Compound & Space group & Case & Method & Remark & Result \\
\hline
Ag$_2$P$_3$ & C2/m & Si incorporated on the P sublattice, Wyckoff position 4i (0.32, 0, 0.03) & r²SCAN with HSE06 band edges & - & transition level ε(0/1−) measured from the VBM 0.03 eV; transition level ε(0/1−) measured down from the CBM 0.99 eV \\
zinc-blende InP & F-43m & P on In's site next to a vacancy of In & hybrid DFT (HSE06) & P_In–v_In(+1) can rearrange into a lower defect; P_In–v_In can rearrange into a lower defect; shallow levels aren't counted & highest charge state in which the defect is stable 1 e \\
Ga$_2$TeSe$_2$ & I4$_1$md & F incorporated on the Te sublattice & r²SCAN+rVV10 with HSE06 band edges & - & zero-phonon line energy E$_{ZPL}$ for capture of a hole by the defect with charge -1 1.31 eV; reorganisation energy λ for hole capture by a centre of charge -1 0.67 eV; mean phonon energy E$_{ph}$ for capture of a hole by the -1 charge state 13 meV; lower limit on the Huang–Rhys factor for hole capture by a center of charge -1 49.8; classical activation barrier to radiationless hole capture at a centre of charge -1 0.15 eV; photoluminescence peak energy for radiative recombination of a valence-band hole with the defect in charge state -1 0.64 eV \\
BiIrS & P2$_1$3 & Bi/Ir site exchange, charge: 0 & DFT (r2SCAN) & - & ΔE for site exchange of a nearby atom pair 4.27 eV \\